Calculated properties

r²SCAN on r²SCAN+rVV10 geometries run on monoclinic HfO₂(-111) hydroxylated to 2.3 bridged and 2.3 terminal OH groups/nm², N atom (bonded to 2 H and C, and to Hf of the surface; donating an H bond to O) of intact adsorbed aniline, surface coverage 0.76 nm⁻² finished: Bader charge of N (ground state) = -1.36 e, Bader charge of N (with the core hole, counting its charge) = -1.33 e, adsorbate's gain of Bader electrons with the core hole (which overstates the charge transfer) = 0.16